Calculated properties

crystal, space group, system, functional, result
Ru, "P63/mmc, #194", "Ti-F pair (Ti on Ru's site and F off-centre on a vacant Ru site), 96-site cell, d_pair = 3.44 Å, site-to-site distance 3.79 Å, 2 host neighbors in common, CN(F–Ru) = 3", r2SCAN, change in relaxation volume upon pair formation -0.1 Å^3; maximum displacement d_max of the host atoms 0.06 angstrom; partial charge on titanium from Bader analysis 1.42 e; minimum Ti-Ru distance 2.65 angstrom; off-center displacement of Ti 0.01 angstrom; partial charge on fluorine from Bader analysis -0.68 e
Cu, "Fm-3m, No. 225", "substitutional-interstitial Rh-H pair (Rh on the Cu site), separated by 1.67 Å, 3 host atoms adjacent to both, 3 Cu around H, 108-site supercell", r2SCAN, change in relaxation volume upon pair formation 1.5 Å^3; maximum displacement d_max of the host atoms 0.13 angstrom; partial charge on rhodium from Bader analysis -0.34 e; minimum Rh-Cu distance 2.54 angstrom; off-center displacement of Rh 0.06 angstrom; partial charge on hydrogen from Bader analysis -0.23 e